Computed values

Calculations on rhombohedral BiFeO3 in R3c (+1.8% shear strain between [1-100] and [11-20]) with DFT-r2SCAN yield a CBM effective mass of 3.75 m₀. Calculations on SrIn2CaCl6 in R3 with DFT-r2SCAN yield a CBM effective mass of 0.81 m₀. With DFT-PBEsol, we obtain for ordered Cd0.75Zn0.25Te in R3m a CBM effective mass of 0.06 m₀. With DFT-HSE06, we obtain for WO3 in Pbcn (at 4 GPa) (remark: doubtful: the result may have an error that comes from the set-up or the analysis) a CBM effective mass of 0.43 m₀. Experiment gives WO3 (P21/c) at ambient pressure an electron mass of 0.9 m_e (298 K, approximate value).